Simulation summary

formula & symmetry & system & theory & result \\
\hline
beryllium zinc selenide BeZnSe$_2$ & P3m1 & shear strain of +4.5% between the [1$\bar{1}$00] and [0001] directions & PET-OMat-S (machine-learned potential) & E(ε) − E(0) 4.246 meV per atom; shear stress σ$_s$ 1.472 GPa \\
ordered InP$_{0.2}$As$_{0.8}$ & I$\bar{4}$m2 & +1.5% [110] uniaxial strain & PET-OMat-S (machine-learned potential) & E(ε) − E(0) 1.097 meV per atom; σ$_{uniaxial}$ (tensile > 0) 0.781 GPa \\
ordered In$_{0.5}$Ga$_{0.5}$Se & P$\bar{6}$m2 & under biaxial strain of -0.8% in the (0001) plane & PET-OMAD-S+D3(BJ) (machine-learned potential) & E(ε) − E(0) 0.987 meV per atom; mean in-plane stress σ$_∥$ (positive = tensile) -0.802 GPa \\
scandium indium gallium oxide ScIn$_2$GaO$_6$ & R3 & under biaxial strain of +1.5% in the (10$\bar{1}$0) plane & SevenNet-l3i5 (machine-learned potential) & E(ε) − E(0) 4.078 meV per atom; mean in-plane stress σ$_∥$ (positive = tensile) 3.557 GPa \\
Cs4ClBr3 & Cmmm & -0.5% biaxial strain in the (001) plane & PBE & E(ε) − E(0) 0.223 meV per atom; mean in-plane stress σ$_∥$ (positive = tensile) -0.160 GPa \\
orthorhombic NiGe & Pnma & -1% uniaxial strain along [010] & PET-OMAD-S (machine-learned potential) & E(ε) − E(0) 0.232 meV per atom; σ$_{uniaxial}$ (tensile > 0) -0.572 GPa \\
Li$_2$GeMoO$_6$ & R$\bar{3}$ & shear strain of +1.5% between the [11$\bar{2}$0] and [1$\bar{1}$00] directions & PBEsol & E(ε) − E(0) 0.799 meV per atom; shear stress σ$_s$ 1.820 GPa \\
2H-SiC & P63mc & +0.5% biaxial strain in the (0001) plane & PBE & E(ε) − E(0) 0.921 meV per atom; mean in-plane stress σ$_∥$ (positive = tensile) 2.866 GPa \\